PET-OMat-S (machine-learned potential) predicts that C11b Cr2Al (I4/mmm) (at 6 GPa) has a volume of 12.1 Å³ per atom.

BEEF-vdW predicts that Sc2Pt9Ga (P4/mmm) has a volume of 16.1 Å³ per atom.

GGA-PBEsol gives CaPb2Te3 (C2/m) a volume of 32.9 Å³ per atom.

HSE06+D3(BJ) gives C28F14O6 (P21/c) a theoretical smallest direct gap of 1.677 eV.

PBE0 gives Pb3SnSe4 (C2/m) (under an applied pressure of 1 GPa) a theoretical band gap of 0.87 eV.

SevenNet-l3i5 (machine-learned potential) predicts that Ru3PtGa4 (R-3m) (remark: without LO-TO splitting) has a highest zone-center phonon frequency of 194 cm⁻¹.

WC predicts that BeCdHg4Zn2Te8 (Cm) has a theoretical band gap of 0.00 eV.

PBEsol+SOC gives Mn3CdO4 (R-3m) a net magnetic moment of 0.00 μB per atom.

r²SCAN predicts that strontium indate (Ama2) (under biaxial strain of +1.5% in the (001) plane) has a mean electron effective mass of 0.33 electron masses.

HSE predicts that Mn6ZnSnN2 (P4/mmm) has a net magnetic moment of 1.91 μB per atom.

GGA-PBEsol predicts that Be4FeGe (F-43m) (on the lattice of Be4FeSi) has a shear modulus (Hill average) of 127.8 GPa, a Young's modulus (Hill average) of 317.1 GPa, an elastic constant C11 of 430.2 GPa, an elastic constant C12 of 90.73 GPa, an elastic constant C44 of 105.5 GPa and a Poisson's ratio (Hill average) of 0.241.

EAM (force field) gives Ti2PdNi3Al2 (P3m1) (uniaxial [1-100] strain of +1%) a volume of 15.6 Å³ per atom.

HSE predicts that SrInAlS4 (P4/nbm) has a volume of 25.6 Å³ per atom.

PBEsol+DMFT predicts that Zn2SbTi3O8 (R-3m) has a largest lasting moment of a d shell in the paramagnet of 0.330 μB, a largest instantaneous moment of a d shell of 1.341 μB and a mass enhancement of the quasiparticles of 1.595.

HSE predicts that Sc4CoCu3 (P4/mmm) (under biaxial strain of -3.6% in the (001) plane) has a net magnetic moment of 0.06 μB per atom.

HSE gives ordered Ga0.25Al0.75P (Pmm2) (under biaxial strain of +1.5% in the (100) plane) a theoretical band gap of 2.19 eV.

GGA-PBEsol gives Pb3Ti2O5F4 (I4/mmm) (under an applied pressure of 4 GPa) a mean electron effective mass of 0.60 electron masses.

GGA-PBEsol predicts that CrNi2Al3 (P4/mmm) (under biaxial strain of +2% in the (001) plane) (remark: not the ground state) has a density of states within about 0.4 eV of the Fermi level of 0.590 states/eV per atom, a largest spin moment on one atom of 1.994 μB, an energy relative to the unstrained cell of 2.073 meV/atom and a mean in-plane stress, positive in tension of 1.590 GPa.

MS-PBEl predicts that Ni2Mo3O8 (P6_3mc) (remark: doubtful: a label or description may not fit the structure that was computed) has a net magnetic moment of 0.31 μB per atom.

HSE predicts that Ni4Cu3 (I4/mmm) (under biaxial strain of -1.5% in the (001) plane) has a net magnetic moment of 0.44 μB per atom.

r2SCAN+rVV10 predicts that a 2D sheet of SnSeTe (biaxially strained in plane by +3%) has an electron affinity of 5.71 eV.

GGA-PBEsol gives Ag2Au3In (C2) a density of states within about 0.2 eV of the Fermi level of 0.324 states/eV per atom.

evGW@r2SCAN predicts that C6H8Al2O4 (P-1) (+2% uniaxial strain along [001]) has a theoretical smallest direct gap of 6.268 eV.

SG4 predicts that Ca8Pt (Fm-3m) has a lowest optical phonon at the zone centre (negative if imaginary) of 64.55 cm⁻¹.

HSE gives LuBiC3N6 (R3) (under biaxial strain of +2% in the (0001) plane) a theoretical band gap of 4.03 eV.

r²SCAN predicts that Rh4Fe (R-3m) (remark: doubtful: it includes the strain energy of another functional's geometry) has a formation energy of -0.01 eV per atom.

MACE-MPA-0 (machine-learned potential) gives Ta3W3Mo2 (Cmm2) a volume of 16.7 Å³ per atom.

r²SCAN predicts that Nb12AlSi5C6 (P-62m) has a volume of 14.0 Å³ per atom.

r²SCAN gives InAl3Sb2As2 (R3m) (remark: doubtful: the gap is so narrow that the bands may be crossed or inverted) a theoretical smallest direct gap of 0.111 eV.

LDA predicts that ordered Hf0.5Ti0.5Te2 (P2/m) (remark: doubtful: it includes the strain energy of another functional's geometry) has an energy relative to the P2/c structure of 0.340 meV/atom.

r²SCAN predicts that Zr2Ir2Al3Ga (Cm) (+2% biaxial strain in the (010) plane) has a lattice constant a of 9.913 Å, a lattice constant b of 4.094 Å, a lattice constant c of 6.794 Å, a density of 8.643 g/cm³, a mean distance to the nearest neighbour of 2.604 Å and a shortest distance from Ga to its first shell of neighbours of 2.573 Å.

r²SCAN gives Ba2Ag2ZnO2S2 (I4/mmm) a volume of 19.0 Å³ per atom.